Computed values

Q: What does HSE06 hybrid DFT give for Na2CaHf3O8 (sodium calcium hafnium oxide) (R3m)?
A: The theoretical E_g (direct) is 5.98 eV, the theoretical electronic band gap E_g with SOC included is 5.76 eV and the theoretical minimum vertical band gap in the presence of SOC is 5.95 eV.

Task: estimate the HSE06 hybrid DFT result for KMg4As3 (potassium magnesium arsenide) (R-3m).
Answer: theoretical E_g (direct) 1.57 eV and theoretical electronic band gap E_g with SOC included 1.49 eV

Q: What does HSE06 hybrid DFT give for CsPbF5 (cesium lead fluoride) (Imma)?
A: The theoretical E_g (direct) is 4.91 eV, the theoretical electronic band gap E_g with SOC included is 4.89 eV and the theoretical minimum vertical band gap in the presence of SOC is 4.89 eV.

Q: What does HSE06 hybrid DFT give for PdGeS (Pca2_1)?
A: The theoretical E_g (direct) is 0.91 eV and the theoretical electronic band gap E_g with SOC included is 0.46 eV.